Computed values

We ran PBEsol on hexagonal Nb3Au2S6Te (space group P-62m) and found that its density of states within about 0.4 eV of the Fermi level is 0.368 states/eV per atom. When monoclinic TaZr2TiSe8 (space group C2/m) (-0.75% biaxial strain in the (100) plane) is calculated with PBE+D3(BJ) (remark: doubtful: the average over energy may be far from the value at the Fermi level itself, and can even change the other way), the density of states within about 0.4 eV of the Fermi level is 0.355 states/eV per atom. We ran r²SCAN+rVV10 on tetragonal Pd9FeMn2 (space group P4/mmm) (on the lattice of Mn2FeNi9) and found that its density of states within about 0.4 eV of the Fermi level is 0.564 states/eV per atom, its spin polarisation near the Fermi level is -0.73 % and its largest spin moment on one atom is 3.729 μB. We ran rev-vdW-DF2 on Fe3SSe2 (space group P4/nmm) (+1.6% biaxial strain in the (001) plane, other dimensions held) and found that its density of states within about 0.4 eV of the Fermi level is 0.698 states/eV per atom, its spin polarisation near the Fermi level is -1.99 %, its largest spin moment on one atom is 0.061 μB, its energy relative to the unstrained cell is 5.040 meV/atom and its mean in-plane stress, positive in tension is 3.022 GPa. When TaSnS4 (space group P-3m1) is calculated with r²SCAN+D3(BJ) (remark: doubtful), the density of states within about 0.4 eV of the Fermi level is 0.353 states/eV per atom. We ran r²SCAN+D3(BJ) on monoclinic ordered W0.25Mo0.75S0.25Te1.75 (space group Pm) (+6.75% shear strain between [010] and [001]) and found that its density of states within about 0.4 eV of the Fermi level is 0.285 states/eV per atom, its energy relative to the unstrained cell is 7.280 meV/atom and its shear stress is 1.147 GPa. When triclinic PbBiP12 (space group P-1) is calculated with PBEsol, the density of states within about 0.4 eV of the Fermi level is 0.368 states/eV per atom. We ran PBE+D3(BJ) on monoclinic Al4Ga4N7As (space group Pm) (+1.6% uniaxial strain along [100]) and found that its density of states within about 0.4 eV of the Fermi level is 0.055 states/eV per atom.